Computed values

r2SCAN meta-GGA gives a Ga atom (bonded to 4 O at 1.78 to 1.93 Å) in amorphous InGaZnO4 of low density (4.75 g/cm³) (defect-free, quenched sample 3) (remark: such values missed their lab check; a learned potential made the glass) a ⁷¹Ga quadrupolar coupling constant C_Q of 25.2 MHz and an asymmetry parameter η of the electric field gradient tensor of 0.45.